* Sc4Ag2TlAl (R-3m): DFT (r2SCAN) calculated density 6.273 g/cm3, average nearest-neighbor distance 2.904 angstrom, lattice parameter a 4.880 angstrom, lattice constant c 24.14 angstrom, mean Tl-site bond distance (CN = 8) 3.018 angstrom
* GdY3Ga4O12 (Pm): DFT-PBEsol calculated density 6.764 g/cm3, average nearest-neighbor distance 2.031 angstrom, lattice parameter a 5.253 angstrom, lattice constant b 7.549 angstrom, lattice constant c 5.540 angstrom, angle β between the conventional lattice vectors a and c 90.03 °
* Ag2SnBiTe4 (Imma), Imma order with 62% unlike pairs: DFT (r2SCAN) calculated density 7.565 g/cm3, average nearest-neighbor distance 3.043 angstrom, lattice parameter a 8.696 angstrom, lattice constant b 12.31 angstrom, lattice constant c 8.642 angstrom
* SrMgZn2Ga2 (P-3m1): DFT (r2SCAN) calculated density 5.127 g/cm3, average nearest-neighbor distance 2.721 angstrom, lattice parameter a 4.365 angstrom, lattice constant c 7.500 angstrom, mean Zn-site bond distance (CN = 7) 2.752 angstrom
* NbRu2Zn (Fm-3m): DFT (r2SCAN) (remark: doubtful) calculated density 10.29 g/cm3
* ordered Si0.5Ge0.5 (Pmma): hybrid DFT (HSE06) calculated density 3.918 g/cm3, average nearest-neighbor distance 2.385 angstrom
* In3PAs2 (I-4m2): DFT (r2SCAN) calculated density 5.277 g/cm3, average nearest-neighbor distance 2.606 angstrom, lattice parameter a 4.272 angstrom, lattice constant c 18.11 angstrom, mean In-site bond distance (CN = 4) 2.616 angstrom
* Pt2NiTi3 (R3m): DFT (r2SCAN) calculated density 9.252 g/cm3, average nearest-neighbor distance 2.510 angstrom, lattice parameter a 4.157 angstrom, lattice constant c 21.31 angstrom, average first-shell bond length around the Ti site 2.785 angstrom
* FeRh4ZnPb2 (P4/mmm): DFT-PBEsol calculated density 12.72 g/cm3, average nearest-neighbor distance 2.726 angstrom, lattice parameter a 4.211 angstrom, lattice constant c 6.971 angstrom, mean Pb-site bond distance (CN = 8) 2.733 angstrom
* ZnTaNi2 (P4/mmm): DFT (r2SCAN) calculated density 11.79 g/cm3, average nearest-neighbor distance 2.534 angstrom, lattice parameter a 2.752 angstrom, lattice constant c 6.766 angstrom, mean Zn-site bond distance (CN = 8) 2.488 angstrom
* MgLi2SiS2Se2 (Fmm2): DFT-PBEsol calculated density 2.778 g/cm3, average nearest-neighbor distance 2.292 angstrom
* HfZr2Ni4As4 (Pm): DFT (r2SCAN) calculated density 8.444 g/cm3, average nearest-neighbor distance 2.460 angstrom, lattice parameter a 6.432 angstrom, lattice constant b 3.806 angstrom, lattice constant c 7.193 angstrom, angle β between the conventional lattice vectors a and c 90.13 °
* Rb2SnH5F (I4mm): hybrid DFT (HSE06) calculated density 3.215 g/cm3, average nearest-neighbor distance 2.126 angstrom, lattice parameter a 5.937 angstrom, lattice constant c 9.193 angstrom, mean Sn-site bond distance (CN = 6) 1.891 angstrom
* ZnSnSeTe (P3m1): r2SCAN+rVV10 calculated density 5.543 g/cm3, average nearest-neighbor distance 2.657 angstrom, lattice parameter a 4.116 angstrom, lattice constant c 15.95 angstrom, mean Zn-site bond distance (CN = 4) 2.558 angstrom
* Ir3Co4Ni (P4mm): DFT-PBEsol calculated density 15.30 g/cm3, average nearest-neighbor distance 2.511 angstrom, lattice parameter a 2.607 angstrom, lattice constant c 13.91 angstrom, mean Ni-site bond distance (CN = 12) 2.592 angstrom
* MgAu2Ga (Fm-3m), +2.4% biaxial strain in the (001) plane: DFT (r2SCAN) calculated density 11.94 g/cm3, average nearest-neighbor distance 2.807 angstrom, shortest center-to-vertex distance in the Mg coordination polyhedron 2.807 angstrom, longest Mg–X distance (X = first-shell neighbor) 2.807 angstrom, (001) out-of-plane strain -4.573 %